DFT results

With r2SCAN, we obtain for Ta-doped InGaZnO$_4$ (R3m, 4% of Ga sites, 4.9×10²⁰ cm⁻³) (crystal with Ga and Zn in separate layers, periodic array of neutral dopants, at the undoped r2SCAN lattice, no spin-orbit coupling) (remark: not checked against measurements) an ε̄ − E$_V$ of the second-lowest Ta d level in the conduction band of 4.31 eV, a bottom of the second-lowest Ta d level in the conduction band above the valence band edge of 4.23 eV, an upper edge of the second-lowest Ta d resonance in the conduction band relative to the VBM of 4.37 eV, an occupation of the second-lowest conduction-band Ta d level of 0.0 % and a Ta projection of the second-lowest Ta d-like band in the CB of 45 %.